Calculated properties

Task: estimate the DD-r2SCAN result for N_{i}–Bi_{Si} in c-Si (most stable geometry for each charge state).
Answer: lowest principal value of the elastic dipole (positive if it expands the crystal) (charge 0) 9.7 eV, middle principal value of the elastic dipole (positive if it expands the crystal) (charge 0) 10.5 eV and highest principal value of the elastic dipole (positive if it expands the crystal) (charge 0) 22.4 eV

Q: What does r2SCAN+rVV10//rev-vdW-DF2 give for the reaction Mo(cyclo[CCHCHCHCHCH])* → Mo* + cyclo[CCHCHCHCHCH]* on Mo/Si-terminated tetragonal MoSi2(110) (remark: the same calculation in rev-vdW-DF2 missed its lab check; DFT didn't follow the whole path)?
A: The activation barrier from the adsorbed reactant is 1.59 eV.

Q: What does PBEsol on HSE06 geometries give for the point defect Cu_{Ge} in diamond-cubic Ge (at the measured lattice, charge -1, spin 1, about C3v symmetry, nucleus: Ge with 4 Ge at 2.45 to 2.46 Å, 3.96 Å from the atom with the most spin, mean of 6 alike) (remark: the ground state is unsure; probably depends on the cell's size; sensitive to the k-mesh; rough, as it's sensitive to the k-mesh; the isotropic part lacks core polarization)?
A: The isotropic ⁷³Ge hyperfine coupling a is -3.52 MHz and the axial ⁷³Ge hyperfine coupling b (A∥ = a + 2b) is -0.94 MHz.

Q: What does HSE06 on r2SCAN geometries give for an O atom (bonded to 1 In, 1 Ga and 1 Zn; 3.05 Å from the defect) at an O vacancy holding two H (charge +2; as one H on metal and a hydroxyl; the missing O was bonded to 2 In, 1 Ga and 1 Zn; nearest metals Zn at 1.8 Å, Ga at 1.9 Å, In at 2.8 Å, In at 2.8 Å and In at 3.2 Å) in amorphous In-Ga-Zn-O (In:Ga:Zn = 3:2:1) (remark: such values missed their lab check; a learned potential made the glass)?
A: The quadrupole coupling C_Q of ¹⁷O is 5.92 MHz.

Q: What does binary-encounter-Bethe (BEB) theory on G0W0 levels//ωB97X-D3(BJ) give for gaseous Nb(NtBu)Br3 (name: tribromo(tert-butylimido)niobium) (remark: not checked against measurements)?
A: The peak total electron-impact ionization cross section is 30.8 Å² and the electron energy at the peak of the ionization cross section is 68 eV.

Task: estimate the rev-vdW-DF2 result for subsurface C_i in Al3Ti(110) (Al termination) (energetically most favourable site up to 2.15 Å into the slab, at 1.4 C atoms per square nanometre).
Answer: largest displacement of a host atom 0.19 Å and strain energy of the host lattice 0.21 eV

Task: estimate the GGA-PBEsol result for the band of the scissor of CH2 bonded to C and Zn (one mode per cell) at the reacting site after the step Hf-O-H* + ZnEt2 → Hf-O-ZnEt* + C2H6 (earlier: HfCl4 binds at O-H and loses Cl as HCl, then H2O replaces the grafted group's Cl with OH, releasing HCl (three times)) on hydroxylated (101) face of α-cristobalite SiO2 with 4.9 OH nm⁻² present as single silanols (lateral cell size 1.6 nm²) (remark: such values missed their lab check in r2SCAN+rVV10; another conformer than in r2SCAN+rVV10; the product may have lower forms).
Answer: harmonic wavenumber 1382 cm-1

Q: What does RPBE//r2SCAN+rVV10 give for the reaction Ti(dmae)2* + Hdmae(g) → Ti(dmae)3* + H* (on O) (dmae = 2-dimethylaminoethoxide) at a top Ti atom (originally bonded to 5 O) on uncovered (110) surface of TiO2 in the rutile structure (lateral cell area of 1.15 nm²) (remark: not checked against measurements; a state may be metastable; crowded by its periodic images; sensitive to the slab's thickness)?
A: The reaction energy of the ligand's uptake is -0.06 eV.

Task: estimate the GGA-PBEsol result for Nb at the coincidence interface of Ru(0001) with β-Si3N4(0001) (1 solute per 1.58 nm², 25:3 surface unit cell match, twist angle 30°, Si3N4 strain 2.6% and 2.6%) (remark: not checked against measurements; an idealized interface, with no sites tried inside the Si3N4).
Answer: segregation energy from a substitutional site in bulk Ru (negative if bound) (most stable site) -1.11 eV

Task: estimate the r²SCAN result for a Zn atom (bonded to 4 O; 3.36 Å from the defect) at an O vacancy (charge 0; the missing O was bonded to 2 In and 1 Zn; nearest metals In at 1.6 Å, Zn at 1.6 Å, In at 2.1 Å, Zn at 2.9 Å and Zn at 3.2 Å) in amorphous InZnO_x (In/Zn = 1/2) (remark: not checked against measurements; a learned potential made the glass; with the core hole its sign may differ).
Answer: initial-state Zn 1s binding-energy shift (relative to its element's mean in the defect-free film) -0.20 eV and initial-state Zn 1s binding-energy shift (relative to the same atom without the defect) -0.02 eV

Task: estimate the optB88-vdW//rev-vdW-DF2 result for TiSi2(s) formation via TiI4(g) + 6 SiH4(g) → TiSi2(s) + 4 SiH3I(g) + 6 H2(g) (remark: this method missed its lab check, putting depositions too far uphill).
Answer: electronic reaction energy 0.38 eV, reaction free energy with each gas at 1 bar (200 °C) -1.35 eV, reaction free energy with each gas at 1 bar (300 °C) -1.68 eV and reaction free energy with each gas at 1 bar (400 °C) -2.02 eV

Q: What does HSE give for As on O's site in α-quartz GeO2 in P3121?
A: The displacement of the As atom from the lattice site (charge +5) is 2.20 Å.